Within r²SCAN+D3(BJ), NbMo3S8 (niobium molybdenum sulfide) in Cm, #8 is found to have a DOS within ~0.4 eV of EF of 0.280 states/eV per atom.

Within LDA (VWN), an Ag substitutional on Ni (next to 4 Fe, 4 Ni and 4 Zn) in Fe-Ni-Zn compound FeNi4Zn3 in P4/mmm, #123 (doped with 25% silver) is found to have a DOS within ~0.4 eV of EF of 0.550 states/eV per atom, a spin polarization around the Fermi energy of -32.69 %, a net magnetic moment of the simulation cell (spin only) of 3.02 μ_B and a largest local magnetic moment (spin contribution) of 2.686 μ_B.

Zn substituting for Co in Co4SnSb12 in Im-3 (1 in 8) was studied in optB88-vdW, where its DOS within ~0.4 eV of EF equals 0.468 states/eV per atom.

AuAg2GeSe4 in I-4, #82 was studied in AM05, where its DOS within ~0.4 eV of EF equals 0.506 states/eV per atom.

A neutral vacant Al site (12-fold site) in Ni-Cu-Al compound NiCuAl4 in P-3m1, #164 (24-atom supercell) was studied in DFT (r2SCAN), where its DOS within ~0.4 eV of EF equals 0.368 states/eV per atom.

Within DFT (PBEsol), a neutral vacant Ir site (site 3 of 3) in Sr2Ir4InSb3 (strontium iridium indium antimonide) in P-4m2, #115 (40-atom supercell) is found to have a DOS within ~0.4 eV of EF of 0.557 states/eV per atom.

Within vdW-DF3-opt2, neutral Ga on the Rh site in Sc-Rh-Pd-Ga compound Sc3Rh2PdGa3 in P31m, #157 (27-atom supercell) is found to have a DOS within ~0.4 eV of EF of 0.616 states/eV per atom.

Within hybrid DFT (HSE06), neutral Ga on the Pd site in Mg-Pd-Ga compound MgPdGa in P-6m2, #187 (36-atom supercell) is found to have a DOS within ~0.4 eV of EF of 0.271 states/eV per atom.

A neutral vacant C site (site 4 of 4) in Hf6NbC7 (hafnium niobium carbide) in R-3m, #166 (42-atom supercell) was studied in DFT (PBEsol), where its DOS within ~0.4 eV of EF equals 0.212 states/eV per atom.

Within DFT (r2SCAN), the Ca-Ga compound Ca5Ga3 in Fmmm, #69 (remark: doubtful: the average over energy may be far from the value at the Fermi level itself, and can even change the other way) is found to have a DOS within ~0.4 eV of EF of 0.739 states/eV per atom.

CrAu12Ag3 in P4/mmm was studied in DFT (r2SCAN), where its DOS within ~0.4 eV of EF equals 0.318 states/eV per atom, its spin polarization around the Fermi energy equals 4.39 % and its largest local magnetic moment (spin contribution) equals 3.985 μ_B.

Within DFT (PBEsol), the Hf-Zn-Al-Ga compound Hf10Zn4AlGa in Cmmm, #65 (remark: doubtful: it relaxed to a cell whose proportions differ from the given one's by over 8%) is found to have a DOS within ~0.4 eV of EF of 0.782 states/eV per atom, a G_Hill of 50.96 GPa, a VRH Young's modulus of 133.5 GPa, a maximum zone-centre vibrational frequency of the computational cell of 269.4 cm⁻¹, an enthalpy of mixing ΔH_mix from the I4/mmm end members Hf5Zn2Al and Hf5Zn2Ga of 0.371 meV/atom and a Poisson's ratio (Voigt–Reuss–Hill average) of 0.310.

Mg substituting for In (site 2 of 2) in In3BiTe4 in Pmmn (1 in 12) was studied in DFT (PBEsol), where its DOS within ~0.4 eV of EF equals 0.426 states/eV per atom.

Within DFT (r2SCAN), a neutral Nb vacancy (site 3 of 5) in Nb8As3P5 in Cmm2 (32-atom cell) is found to have a DOS within ~0.4 eV of EF of 0.402 states/eV per atom.

Within SOGGA, the Ta-Pd compound Ta4Pd in P-1, #2 is found to have a DOS within ~0.4 eV of EF of 0.848 states/eV per atom.

Within hybrid DFT (HSE06), a Mn substitutional on Co in Sc-Co-Ga compound Sc3Co2Ga in P4/mmm, #123 (1 out of 8) is found to have a DOS within ~0.4 eV of EF of 0.351 states/eV per atom, a spin polarization around the Fermi energy of 23.47 % and a largest local magnetic moment (spin contribution) of 4.241 μ_B.